r²SCAN predicts that Cs3Ag(PO4)2 in C2/m has a distance to the next valence band of 0.00 eV.

r²SCAN gives Y2ScIn9 in P4/mmm a volume of 24.0 Å³/atom.

r²SCAN predicts that AcBeZrN3 in P21/m has an electron density of states mass of 0.68 m_e, an effective density of conduction states at 300 K of 1.4e+19 per cm³, a distance to the next conduction band of 1.14 eV, a hole mass of 1.1 m_e, a hole density of states mass of 1.8 m_e and an effective density of valence states at 300 K of 5.9e+19 per cm³.

r²SCAN gives Cu2NiGaS4 in I-42m a mean Bader charge (Cu) of 0.61 e, a mean Bader charge (Ni) of 0.76 e, a mean Bader charge (Ga) of 1.28 e and a mean Bader charge (S) of -0.81 e.